DFT results

Within harmonic transition-state theory on RPBE//rev-vdW-DF2, the splitting of a C6 chain into 2 CCC units (all species adsorbed) on the aluminum-terminated (110) face of Al3Ta (chain-C6: a chain of bare carbon atoms) is found to have a log10 of the forward rate constant in s⁻¹ at 200 °C of -0.3, a log10 of the forward rate constant in s⁻¹ at 300 °C of 2.0, a log10 of the forward rate constant in s⁻¹ at 400 °C of 3.7 and a log10 of the backward rate constant in site⁻¹ s⁻¹ at 300 °C and unit coverages of -16.7. the reaction Al(N(CH3)2)2* → Al(N(CH3)2)* + N(CH3)2* on Al-terminated γ-TiAl(110) was studied in harmonic transition-state theory on rev-vdW-DF2 (remark: this method missed its lab check on barriers), where its log10 of the forward rate constant in s⁻¹ at 200 °C equals 2.4, its log10 of the forward rate constant in s⁻¹ at 300 °C equals 4.5, its log10 of the forward rate constant in s⁻¹ at 400 °C equals 6.0 and its log10 of the backward rate constant in site⁻¹ s⁻¹ at 300 °C and unit coverages equals 9.8. HF(a) + O(a) → OH(a) + F(a) on Mo(321) was studied in harmonic transition-state theory on RPBE//rev-vdW-DF2, where its log10 of the forward rate constant in s⁻¹ at 200 °C, per site at unit coverages equals 10.7, its log10 of the forward rate constant in s⁻¹ at 300 °C, per site at unit coverages equals 10.9, its log10 of the forward rate constant in s⁻¹ at 400 °C, per site at unit coverages equals 11.1 and its log10 of the backward rate constant in site⁻¹ s⁻¹ at 300 °C and unit coverages equals -0.5. Within harmonic transition-state theory on r2SCAN+rVV10//rev-vdW-DF2, breakdown of CC(O)CHCO already adsorbed on cobalt (0001) into OCCHCO* and adsorbed C (remark: the same calculation in rev-vdW-DF2 missed its lab check on barriers) is found to have a log10 of the forward rate constant in s⁻¹ at 200 °C of 4.8, a log10 of the forward rate constant in s⁻¹ at 300 °C of 6.2, a log10 of the forward rate constant in s⁻¹ at 400 °C of 7.2 and a log10 of the backward rate constant in site⁻¹ s⁻¹ at 300 °C and unit coverages of 7.6.